Computed values

bare a-InGaZnO$_{4}$ surface, Zr atom (bonded to 4 N, and to 2 O of the surface) of intact adsorbed Zr(NMe2)4, coverage 0.86 per nm² / r2SCAN+rVV10 (remark: one small patch, and a learned potential made the glass; partly dissociated, with a bond stretched by over 18%) / distance from Zr to its nearest bonded N neighbour 2.06 Å / maximum Zr–N bond length 2.45 Å / shortest adsorbate–surface Zr–O distance 2.04 Å / distance from Zr to the farthest surface O atom bonded to it 2.29 Å / height relative to the topmost heavy atom of the surface before adsorption 0.5 Å
amorphous Si3N4, one H2 molecule, at one cell's lowest site, centred 2.46 Å from the nearest atom of the undisturbed glass, closest contact H to N 2.21 Å / PBE0-D3(BJ) on r2SCAN+rVV10 geometries (remark: not checked against measurements; a learned potential made the glass; for the intact gas, which may also react with the glass) / dissolution energy (referenced to the free gas, negative if favorable) 0.06 eV
gaseous SiClBrI2, name: bromochlorodiiodosilane / B2GP-PLYP-D3(BJ)//ωB97X-D3(BJ) / vertical IP 9.55 eV
otherwise bare Si(001)-(2×1), reaction GeH2* → GeH* + H* (decomposition of an adsorbed fragment; the group's H moves to a surface Si atom that is bonded to its site) bridging neighbouring atoms of two dimers in one row (Si and Si), 2.36 nm² cell / transition-state theory on r2SCAN+rVV10 (remark: this method missed its lab check on barriers; a state with two lone dangling bonds may have a lower, spin-polarized form) / log10 of the rate constant in s⁻¹ at 400 °C 7.4 / log10 of the rate constant in s⁻¹ at 600 °C 8.7 / log10 of the rate constant in s⁻¹ at 800 °C 9.6 / log10 of the rate constant in s⁻¹ at 1000 °C 10.1
surface reaction CH$_{3}$C(CH)C(CH)CH$_{3}$(ads) + O(ads) → CH$_{3}$C(C)C(CH)CH$_{3}$(ads) + OH(ads) on Ru(10$\bar{1}$1) / harmonic transition-state theory on optB88-vdW//rev-vdW-DF2 (remark: the same calculation in rev-vdW-DF2 missed its lab check on barriers) / log10 k$_{fwd}$ (s⁻¹ per site, unit coverages) at 200 °C 1.2 / log10 k$_{fwd}$ (s⁻¹ per site, unit coverages) at 300 °C 3.3 / log10 k$_{fwd}$ (s⁻¹ per site, unit coverages) at 400 °C 4.9 / lg(k$_{rev}$/s⁻¹) at 300 °C, site-normalised, unit coverages 2.7
the gas-phase dissociative ionization e⁻ + ZnMe(iPr) → Zn(iPr)⁺ + CH3 + 2 e⁻ / r2SCAN-D4//ωB97X-D3(BJ) (remark: not checked against measurements) / thermochemical threshold at 0 K 9.60 eV
(CH3)2NNH2 adsorbed on the Cu(111) surface / rev-vdW-DF2 (remark: this method missed its lab check) / surface binding energy of the adsorbate, E$_{b}$ (negative if bound) -0.90 eV / E$_{f}$ [CH$_{4}$(g)/NH$_{3}$(g)/H$_{2}$(g) reference] 2.49 eV
gas-phase dissociative ionization e⁻ + In(C5Me5) → In + C5Me5⁺ + 2 e⁻ / r2SCAN-D4//ωB97X-D3(BJ) (remark: not checked against measurements) / thermochemical threshold at 0 K 9.33 eV